First-principles data

crystal	space group	system	method	remark	result
NbTaNa$_2$O$_6$	P4/mmm, tetragonal	-	RPBE	-	modulus of rigidity (Hill average) 106.1 GPa; aggregate Young's modulus Y (VRH) 266.6 GPa; elastic stiffness c11 410.0 GPa; elastic stiffness c12 68.87 GPa; elastic stiffness c13 68.73 GPa
Al$_2$GaScO$_6$	P$\bar{3}$m1, trigonal	-	r2SCAN	-	hole effective mass (harmonic mean over directions) 0.899 m_0
CrTi$_2$Si$_6$	C222, orthorhombic	-	r2SCAN	-	density of states N(E) averaged over approximately E$_F$ ± 0.2 eV 0.328 states/eV per atom
RbNiCrF6	Imma	-	PBE+U	-	volume per atom 16 Å3/atom
Mg$_2$GeHfO$_6$	R3, rhombohedral	-	PBEsol	-	electron effective mass m* 0.45 m_0
ZnMnNa$_2$Sb$_2$	P$\bar{4}$m2, tetragonal	-	PBE	-	electron effective mass m* 0.22 m_0
ordered GaP$_{0.5}$As$_{0.5}$	R3m, rhombohedral	-	PET-OMat-S+D3(BJ) (machine-learned potential)	-	elastic stiffness c44 38.20 GPa; ν (Hill average) 0.252; H$_V$ (empirical estimate) 6.595 GPa; polycrystalline longitudinal sound velocity 5.278 km/s; transverse acoustic velocity v$_T$ in polycrystalline form 3.038 km/s; Debye temperature from elastic constants 361.1 K
MgZrHg6	P-6m2	-	BLYP	-	density of states N(E) averaged over approximately E$_F$ ± 0.2 eV 0.521 states/eV per atom
NbMnSe$_4$	P$\bar{6}$m2, hexagonal	-	rev-vdW-DF2	-	density of states N(E) averaged over approximately E$_F$ ± 0.2 eV 0.832 states/eV per atom; spin polarization near the Fermi level -28.31 %; highest spin moment of any atom 2.517 μ_B
ordered GaP$_{0.75}$As$_{0.25}$	Amm2, orthorhombic	at 6 GPa	PBE0@PBE	-	theoretical smallest direct gap 2.743 eV
ordered AlP$_{0.25}$As$_{0.75}$	Pmm2, orthorhombic	-	MACE-MPA-0 (machine-learned potential)	-	volume per atom 23 Å3/atom
RhRu$_3$	P$\bar{6}$m2, hexagonal	-	PBEsol	-	enthalpy of formation 0.0 eV atom⁻¹
ZrPI	P3m1, trigonal	-	vdW-DF2	without LO-TO splitting	highest optical phonon frequency at Γ 287 cm-1
LiSbTe2	R-3m	-	PET-OMat-S (machine-learned potential)	-	volume per atom 29 Å3/atom
InMg$_4$Sb	R$\bar{3}$m, rhombohedral	-	PET-OMAD-S (machine-learned potential)	-	volume per atom 26 Å3/atom
GeHfO$_4$	P2$_1$/m, monoclinic	-	PBEsol	-	a 6.046 Å; lattice constant b 3.860 Å; c lattice constant 8.957 Å; mass per unit volume 5.009 g/cm³; ⟨d$_{NN}$⟩ 1.830 Å; lattice angle β of the conventional cell 91.82 deg